With G₀W₀@r²SCAN, we obtain for NaRbAsH in P3m1 a lowest direct QP gap from one-shot GW starting from r2SCAN of 2.49 eV and a r2SCAN-based G0W0 direct–fundamental gap difference of 0.27 eV.

Calculations on orthorhombic BaSi2O5 with r2SCAN yield a calculated density of 3.76 g/cc, an energy above the convex hull of competing phases of -8 meV atom⁻¹ and a cohesive energy E_c of 6.37 eV atom⁻¹. In the lab, it shows a density of 3.7 g/cm³ (sanbornite (β, orthorhombic)).